With rev-vdW-DF2, we obtain for the bond-breaking step H2O* → OH* + H* on oxygen-precovered ruthenium (10-15), 13.3 O nm⁻² (1.35 nm² cell) (remark: not checked against measurements; the layer rearranges into a higher form than its reference, and a lower one may exist; the search may have missed a lower arrangement of the layer) a reaction energy (each species adsorbed separately) of 1.08 eV.
Calculations on the elementary step AlCl* → Al* + Cl* on the Al-terminated (100) surface of RuAl with RPBE//rev-vdW-DF2 (remark: this method puts whole depositions too far uphill) yield a reaction energy (each species adsorbed separately) of -0.24 eV.
Calculations on the reaction Si-O + NH3 → Si-NH2 + H-O of one molecule with one Si-O bond in amorphous SiO_x network with stoichiometry x = 1.75 (represented by Si40O70) (at one 1.63 Å bond picked as typical, with the attacked Si bonded to 3 O and 1 Si, and the leaving O to 2 Si at an angle of 147° to the bond) with r²SCAN on r²SCAN+rVV10 geometries (remark: the same calculation in r2SCAN+rVV10 missed its lab check on reaction energies; the glass is a bond-switching model; other bonds change too; the attacked bond doesn't fully break) yield a reaction energy (from the free gas and the empty glass, negative if favourable) of 1.32 eV.
With r²SCAN+rVV10, we obtain for the reaction Al (adatom) + Ga (top layer) → Al (top layer) + Ga (adatom) (an adatom's exchange into the top layer) on clean GaN(11-20) surface (1.14 nm² cell) (remark: not checked against measurements) a reaction energy of -1.72 eV.
Calculations on the reaction [C4H7O2]* + MoCl5 → Cl* + [C4H7O2]MoCl4* at a full inhibitor layer of butanoic acid (bound by nPrCOOH + OH* → C4H7O2* + H2O; 4.5 per nm²) on amorphous Al2O3 with 7.2 OH per nm² (1.11 nm² cell) with HSE06-D3(BJ)//r²SCAN+rVV10 (remark: not checked against measurements; in the adsorbed product the ligand only bridges to the surface; one patch of a glass that a learned potential made; the slab has a lower form) yield a reaction energy (from the separated reactants to the adsorbed products) of -0.78 eV.
Calculations on the reaction [C4H10N]* + HfCl4 → Cl* + [C4H10N]HfCl3 at a full inhibitor layer of butylamine (bound by BuNH2 + OH* → C4H10N* + H2O; 4.2 per nm²), less one molecule per cell, on non-crystalline HfO2 with 6.7 surface OH groups per square nanometer (1.19 nm² cell) with ωB97M-V//r²SCAN+rVV10 (remark: not checked against measurements; one patch of a glass that a learned potential made) yield a reaction energy (from the separated reactants to the separated products) of -0.21 eV.
With RPBE//rev-vdW-DF2, we obtain for CHNH* → CH* + NH* on Rh(111) (remark: not checked against measurements) a reaction energy (each species adsorbed separately) of -0.57 eV.
Calculations on *SiH2F → *SiH2 + *F on Mo3Si(110) (Si-terminated) with RPBE//rev-vdW-DF2 (remark: not checked against measurements) yield a reaction energy (each species adsorbed separately) of 0.05 eV.
With r²SCAN+rVV10, we obtain for the reaction [CH3O]* + RuCp2 → C5H5* + [CH3O]Ru(C5H5)* (RuCp2 = bis(cyclopentadienyl)ruthenium) at a full inhibitor layer of trimethoxy(propyl)silane (bound by Si(nPr)(OMe)3 → SiC5H13O2* + CH3O*; 1.7 per nm²), less one molecule per cell, on clean TiN(100) (1.78 nm² cell) (remark: not checked against measurements) a reaction energy (from the separated reactants to the adsorbed products) of 0.69 eV and a reaction energy (from the separated reactants to the separated products) of 2.66 eV.
With RPBE//r²SCAN+rVV10, we obtain for the reaction Cl* + H* → HCl(g) (recombinative desorption) at the two atoms of one dimer (Si-Cl and Ge-H) on otherwise clean Si0.75Ge0.25(001)-(2×1) strained to the Si lattice constant (−1.0%) (2.36 nm² cell) (remark: not checked against measurements; one random arrangement of the alloy) a reaction energy (to the separated products) of 1.76 eV, a reaction energy (to the adsorbed products, before desorption) of 1.81 eV and a desorption energy of the gaseous product of -0.05 eV.
Calculations on NH2(ads) → NH(ads) + H(ads) on Si-terminated PtSi(011) (axes b < a < c) with rev-vdW-DF2 (remark: not checked against measurements; the surface itself rearranges) yield a reaction energy (each species adsorbed separately) of 0.75 eV.
Calculations on the surface step MoCl5* + H* → MoCl4* + HCl* on the (110) face of molybdenum with RPBE//rev-vdW-DF2 (remark: this method puts whole depositions too far uphill) yield a reaction energy (each species adsorbed separately) of 0.93 eV.
Calculations on the reaction Mo((CH3)3CNH)((CH3)3CN)(NH3)* → Mo((CH3)3CN)(NH3)* + (CH3)3CNH* on Mo/N-terminated β-Mo2N(001) with optB88-vdW//rev-vdW-DF2 (remark: this method puts whole depositions too far uphill; the program warned about an electronic state) yield a reaction energy (each species adsorbed separately) of 0.74 eV.
With optB88-vdW//rev-vdW-DF2, we obtain for the reaction Ta(HBr)(NH)Br* → Ta(NH)Br* + HBr* on N-terminated ε-TaN(10-11) (remark: this method puts whole depositions too far uphill) a reaction energy (each species adsorbed separately) of -0.42 eV.
Calculations on SiF2CH3* → CH3* + SiF2* on Ir(111) with RPBE//rev-vdW-DF2 (remark: not checked against measurements) yield a reaction energy (each species adsorbed separately) of -0.14 eV.
Calculations on CH2C(CH2)N* decomposition to CH2CN* + CH2* on an Ni-terminated δ-Ni2Si(100) slab with axes labelled so that b < a < c with rev-vdW-DF2 (remark: not checked against measurements) yield a reaction energy (each species adsorbed separately) of 0.53 eV.